Calculated properties

PBEsol + Boltzmann transport predicts that hexagonal tungsten carbide (remark: the same calculation in r2SCAN missed its lab check) has an a-axis phonon-limited resistivity at 673 K of 33.1 μΩ·cm, an electron-phonon resistivity at 673 K along [001] of 33.9 μΩ·cm and a phonon-limited electrical resistivity at 673 K, averaged over directions of 33.4 μΩ·cm.
RPBE + Boltzmann transport predicts that Nb2AlC MAX phase (P63/mmc) (remark: the same calculation in r2SCAN missed its lab check) has an a-axis phonon-limited resistivity at 673 K of 33.9 μΩ·cm, an electron-phonon resistivity at 673 K along [001] of 148 μΩ·cm and a phonon-limited electrical resistivity at 673 K, averaged over directions of 45.7 μΩ·cm.
PBEsol + Boltzmann transport predicts that titanium tin carbide MAX phase (remark: the same calculation in r2SCAN missed its lab check) has an a-axis phonon-limited resistivity at 673 K of 27.9 μΩ·cm, an electron-phonon resistivity at 673 K along [001] of 64.1 μΩ·cm and a phonon-limited electrical resistivity at 673 K, averaged over directions of 34.4 μΩ·cm.
PBEsol + Boltzmann transport predicts that tetragonal Ti-Rh compound Ti2Rh (I4/mmm) (remark: the same calculation in r2SCAN missed its lab check) has an a-axis phonon-limited resistivity at 673 K of 21.2 μΩ·cm, an electron-phonon resistivity at 673 K along [001] of 37.9 μΩ·cm and a phonon-limited electrical resistivity at 673 K, averaged over directions of 24.8 μΩ·cm.
RPBE + Boltzmann transport gives WRh3 (P63/mmc) (remark: the same calculation in r2SCAN missed its lab check) an a-axis phonon-limited resistivity at 673 K of 54.8 μΩ·cm, an electron-phonon resistivity at 673 K along [001] of 45.9 μΩ·cm and a phonon-limited electrical resistivity at 673 K, averaged over directions of 51.4 μΩ·cm.
r2SCAN + Boltzmann transport predicts that Ni5Ga3 (Cmmm) (with the a axis shorter than b) (remark: this method missed its lab check) has an a-axis phonon-limited resistivity at 673 K of 28.1 μΩ·cm, a b-axis phonon-limited resistivity at 673 K of 40.2 μΩ·cm, an electron-phonon resistivity at 673 K along [001] of 31.2 μΩ·cm and a phonon-limited electrical resistivity at 673 K, averaged over directions of 32.4 μΩ·cm.
r2SCAN + SOC + Boltzmann transport gives hexagonal Al-W compound Al5W (P6322) (remark: the same calculation in r2SCAN missed its lab check) an a-axis phonon-limited resistivity at 673 K of 24.0 μΩ·cm, an electron-phonon resistivity at 673 K along [001] of 37.2 μΩ·cm and a phonon-limited electrical resistivity at 673 K, averaged over directions of 27.2 μΩ·cm.
r2SCAN + Boltzmann transport predicts that CaCu5-type LaCu5 (remark: this method missed its lab check; the phonons aren't converged) has an a-axis phonon-limited resistivity at 673 K of 74.4 μΩ·cm, an electron-phonon resistivity at 673 K along [001] of 33.2 μΩ·cm and a phonon-limited electrical resistivity at 673 K, averaged over directions of 52.6 μΩ·cm.
RPBE + Boltzmann transport predicts that trigonal Ni-In compound Ni2In3 (P-3m1) (remark: the same calculation in r2SCAN missed its lab check) has an a-axis phonon-limited resistivity at 673 K of 19.3 μΩ·cm, an electron-phonon resistivity at 673 K along [001] of 28.9 μΩ·cm and a phonon-limited electrical resistivity at 673 K, averaged over directions of 21.7 μΩ·cm.
r2SCAN + Boltzmann transport gives tetragonal dizirconium silicide (Zr2Si) (I4/mcm) (remark: this method missed its lab check) an a-axis phonon-limited resistivity at 673 K of 76.2 μΩ·cm, an electron-phonon resistivity at 673 K along [001] of 28.1 μΩ·cm and a phonon-limited electrical resistivity at 673 K, averaged over directions of 48.5 μΩ·cm.
r2SCAN + Boltzmann transport gives tetragonal strontium silver germanide SrAg2Ge2 (I4/mmm) (remark: this method missed its lab check) an a-axis phonon-limited resistivity at 673 K of 36.6 μΩ·cm, an electron-phonon resistivity at 673 K along [001] of 21.0 μΩ·cm and a phonon-limited electrical resistivity at 673 K, averaged over directions of 29.3 μΩ·cm.
RPBE + Boltzmann transport gives rhombohedral lanthanum nickel silicide LaNi2Si (R-3m) (remark: the same calculation in r2SCAN missed its lab check) an a-axis phonon-limited resistivity at 673 K of 33.8 μΩ·cm, an electron-phonon resistivity at 673 K along [001] of 122 μΩ·cm and a phonon-limited electrical resistivity at 673 K, averaged over directions of 44.6 μΩ·cm.
RPBE + Boltzmann transport gives orthorhombic Ca-Mg-Pd compound Ca2MgPd2 (Immm) (remark: the same calculation in r2SCAN missed its lab check) an a-axis phonon-limited resistivity at 673 K of 13.2 μΩ·cm, a b-axis phonon-limited resistivity at 673 K of 15.1 μΩ·cm, an electron-phonon resistivity at 673 K along [001] of 19.1 μΩ·cm and a phonon-limited electrical resistivity at 673 K, averaged over directions of 15.4 μΩ·cm.
r2SCAN + Boltzmann transport predicts that orthorhombic Cu-Al compound Cu3Al (Pmmn) (with the a axis shorter than b) (remark: this method missed its lab check) has an a-axis phonon-limited resistivity at 673 K of 8.32 μΩ·cm, a b-axis phonon-limited resistivity at 673 K of 12.4 μΩ·cm, an electron-phonon resistivity at 673 K along [001] of 12.4 μΩ·cm and a phonon-limited electrical resistivity at 673 K, averaged over directions of 10.7 μΩ·cm.
r2SCAN + Boltzmann transport predicts that epsilon-NiIn (remark: this method missed its lab check) has an a-axis phonon-limited resistivity at 673 K of 58.6 μΩ·cm, an electron-phonon resistivity at 673 K along [001] of 8.41 μΩ·cm and a phonon-limited electrical resistivity at 673 K, averaged over directions of 19.6 μΩ·cm.
PBEsol + Boltzmann transport gives orthorhombic ruthenium silicide Ru2Si (Pnma) (remark: the same calculation in r2SCAN missed its lab check; the mean free path is too short for Boltzmann transport to be reliable) an a-axis phonon-limited resistivity at 673 K of 121 μΩ·cm, a b-axis phonon-limited resistivity at 673 K of 60.2 μΩ·cm, an electron-phonon resistivity at 673 K along [001] of 108 μΩ·cm and a phonon-limited electrical resistivity at 673 K, averaged over directions of 87.9 μΩ·cm.
r2SCAN + SOC + Boltzmann transport predicts that hexagonal Lu-Pd-In compound LuPdIn (P-62m) (remark: the same calculation in r2SCAN missed its lab check) has an a-axis phonon-limited resistivity at 673 K of 121 μΩ·cm, an electron-phonon resistivity at 673 K along [001] of 57.1 μΩ·cm and a phonon-limited electrical resistivity at 673 K, averaged over directions of 88.1 μΩ·cm.
r2SCAN + Boltzmann transport predicts that niobium tin carbide MAX phase (remark: this method missed its lab check) has an a-axis phonon-limited resistivity at 673 K of 36.0 μΩ·cm, an electron-phonon resistivity at 673 K along [001] of 77.2 μΩ·cm and a phonon-limited electrical resistivity at 673 K, averaged over directions of 43.8 μΩ·cm.
RPBE + Boltzmann transport gives tetragonal yttrium cobalt boride YCo2B2 (I4/mmm) (remark: the same calculation in r2SCAN missed its lab check) an a-axis phonon-limited resistivity at 673 K of 41.3 μΩ·cm, an electron-phonon resistivity at 673 K along [001] of 26.5 μΩ·cm and a phonon-limited electrical resistivity at 673 K, averaged over directions of 34.9 μΩ·cm.
r2SCAN + SOC + Boltzmann transport gives orthorhombic ruthenium antimonide RuSb (Pnma) (remark: the same calculation in r2SCAN missed its lab check; the mean free path is too short for Boltzmann transport to be reliable) an a-axis phonon-limited resistivity at 673 K of 227 μΩ·cm, a b-axis phonon-limited resistivity at 673 K of 80.0 μΩ·cm, an electron-phonon resistivity at 673 K along [001] of 164 μΩ·cm and a phonon-limited electrical resistivity at 673 K, averaged over directions of 131 μΩ·cm.
PBEsol + Boltzmann transport gives epsilon-Cu3Sn (Pmmn) (with the a axis shorter than b) (remark: the same calculation in r2SCAN missed its lab check) an a-axis phonon-limited resistivity at 673 K of 12.2 μΩ·cm, a b-axis phonon-limited resistivity at 673 K of 13.8 μΩ·cm, an electron-phonon resistivity at 673 K along [001] of 15.4 μΩ·cm and a phonon-limited electrical resistivity at 673 K, averaged over directions of 13.7 μΩ·cm.
PBEsol + Boltzmann transport gives CaZn2Al2 (I4/mmm) (remark: the same calculation in r2SCAN missed its lab check) an a-axis phonon-limited resistivity at 673 K of 18.3 μΩ·cm, an electron-phonon resistivity at 673 K along [001] of 24.4 μΩ·cm and a phonon-limited electrical resistivity at 673 K, averaged over directions of 20.0 μΩ·cm.
RPBE + Boltzmann transport predicts that tetragonal platinum silver silicide Pt5AgSi (P4/mmm) (remark: the same calculation in r2SCAN missed its lab check) has an a-axis phonon-limited resistivity at 673 K of 31.9 μΩ·cm, an electron-phonon resistivity at 673 K along [001] of 39.7 μΩ·cm and a phonon-limited electrical resistivity at 673 K, averaged over directions of 34.1 μΩ·cm.
r2SCAN + SOC + Boltzmann transport predicts that YAu2 (I4/mmm) (remark: the same calculation in r2SCAN missed its lab check) has an a-axis phonon-limited resistivity at 673 K of 31.7 μΩ·cm, an electron-phonon resistivity at 673 K along [001] of 25.4 μΩ·cm and a phonon-limited electrical resistivity at 673 K, averaged over directions of 29.3 μΩ·cm.